{"formula": "YScNi2Zn", "sg": "Imm2", "xc": "r2SCAN", "ħω_p [eV]": 3.94, "Fermi-surface rms average of v_F [×10⁵ m/s]": 4.26, "ρ_0λ product [×10⁻¹⁶ Ω m²]": 14.2, "smallest principal plasma frequency [eV]": 2.69, "largest principal value of ω_p [eV]": 5.48, "resistivity scaling figure of merit ρλ for the best axis [×10⁻¹⁶ Ω m²]": 8.26}